the transition state for diffusion of B into the Si-terminated C49-TiSi2(021) surface (axes a < c < b, 1.2 B atoms/nm², between its most stable site up to 2.37 Å deep and that 2.37 to 4.73 Å deep) was studied in rev-vdW-DF2 (remark: the real surface would probably be partly covered by its own adatoms; the saddle leads to a state with a displaced host atom), where its vibrational frequency of B in the fixed host (lower of two modes across the path) equals 436 cm⁻¹ and its vibrational frequency of B in the fixed host (higher of two modes across the path) equals 824 cm⁻¹. the TS for inward diffusion of B at Sc-terminated ScSi(010) (axes c < a < b, 1.7 B atoms/nm², between its most stable site on the surface and that up to 2.15 Å deep) was studied in rev-vdW-DF2, where its vibrational frequency of B in the fixed host (lower of two modes across the path) equals 599 cm⁻¹ and its vibrational frequency of B in the fixed host (higher of two modes across the path) equals 807 cm⁻¹. an additional B atom in a-Ta36Si14N50 (in one cell, at the highest saddle of the easiest endless path, with nearby atoms N 1.42, Si 1.94, Si 2.14, Ta 2.51, Ta 2.96 Å away) was studied in r2SCAN meta-GGA (remark: a learned potential made the glass; no mode is imaginary here, as the unstable one also moves the host), where its vibrational frequency of B in the fixed host (lowest of three modes) equals 217 cm⁻¹, its vibrational frequency of B in the fixed host (middle of three modes) equals 438 cm⁻¹ and its vibrational frequency of B in the fixed host (highest of three modes) equals 962 cm⁻¹.